DFT results

Ba3In2As4 [C2/c] was studied in r²SCAN+rVV10, where its splitting of the top two valence bands equals 0.24 eV.
Within r2SCAN, Sm3Tb(PO4)4 [Cm, monoclinic] is found to have a splitting of the top two valence bands of 0.02 eV.
Within r²SCAN+rVV10, CsK2Sr2Cl7 [C2/m] is found to have a splitting of the top two valence bands of 0.05 eV.
Rb3Na3MgBr8 [R-3m, rhombohedral] was studied in r²SCAN+rVV10, where its splitting of the top two valence bands equals 0.00 eV.
Within r²SCAN+rVV10, Ba2YInSe5 [Cmc21] is found to have a splitting of the top two valence bands of 0.02 eV.
Within r2SCAN, RuAsP [Pmn21, orthorhombic] is found to have a splitting of the top two valence bands of 0.00 eV.
C17H15BrO3S [P-1, triclinic] was studied in r²SCAN+rVV10, where its splitting of the top two valence bands equals 0.11 eV.
HfO2 [Pbcn] was studied in r2SCAN, where its splitting of the top two valence bands equals 0.00 eV.
Fr2PtS2 [Immm] was studied in r²SCAN+rVV10, where its splitting of the top two valence bands equals 1.04 eV.
LaPN2 [C2/c] was studied in r2SCAN, where its splitting of the top two valence bands equals 0.20 eV.
C11H9F2NO3 [P21, monoclinic] was studied in r²SCAN+rVV10, where its splitting of the top two valence bands equals 0.00 eV.
Cu2InGaO4 [P-3m1, trigonal] was studied in r2SCAN, where its splitting of the top two valence bands equals 0.00 eV.
Sm2UN4 [Pbam, orthorhombic] was studied in r2SCAN, where its splitting of the top two valence bands equals 0.17 eV.
C4H5N [Pnma] was studied in r²SCAN+rVV10, where its splitting of the top two valence bands equals 0.00 eV.
TaOF3 [P42/mnm, tetragonal] was studied in r²SCAN+rVV10, where its splitting of the top two valence bands equals 0.00 eV.
Rb2In3 [I4/mmm] was studied in r2SCAN, where its splitting of the top two valence bands equals 0.20 eV.
Within r²SCAN+rVV10, Si2C2H3Cl5 [P-1, triclinic] is found to have a splitting of the top two valence bands of 0.78 eV.
Within r2SCAN, PdAs2O6 [Pmna] is found to have a splitting of the top two valence bands of 0.00 eV.
Within r²SCAN+rVV10, Ta3SIBr6 [P3m1, trigonal] is found to have a splitting of the top two valence bands of 0.00 eV.
TaP2NCl12 [C2/c, monoclinic] was studied in r²SCAN+rVV10, where its splitting of the top two valence bands equals 0.00 eV.
LaTbS3 [Pnma, orthorhombic] was studied in r2SCAN, where its splitting of the top two valence bands equals 0.00 eV.
Within r2SCAN, TlRh(CO3)2 [R-3] is found to have a splitting of the top two valence bands of 0.37 eV.
CaThV2O8 [I-4m2, tetragonal] was studied in r2SCAN, where its splitting of the top two valence bands equals 0.02 eV.
Within r²SCAN+rVV10, LaHCl2 [R3m, rhombohedral] is found to have a splitting of the top two valence bands of 0.59 eV.
Within r²SCAN+rVV10, Cs2Li2TeSe [P4mm, tetragonal] is found to have a splitting of the top two valence bands of 0.00 eV.
IrSe2F [R3m, rhombohedral] was studied in r²SCAN+rVV10, where its splitting of the top two valence bands equals 0.04 eV.
Ba12Cl5F19 [P-62m, hexagonal] was studied in r2SCAN, where its splitting of the top two valence bands equals 0.00 eV.
Na2BeB2O5 [C2/c, monoclinic] was studied in r2SCAN, where its splitting of the top two valence bands equals 0.00 eV.
Within r2SCAN, GaSbO4 [P21/c, monoclinic] is found to have a splitting of the top two valence bands of 0.48 eV.
Ag5(PO4)F2 [Amm2, orthorhombic] was studied in r2SCAN, where its splitting of the top two valence bands equals 0.37 eV.
Within r2SCAN, Rb4Ca3H10 [I4/mmm, tetragonal] is found to have a splitting of the top two valence bands of 0.01 eV.
Within r2SCAN, MgAl2TeO6 [C2/c, monoclinic] is found to have a splitting of the top two valence bands of 0.00 eV.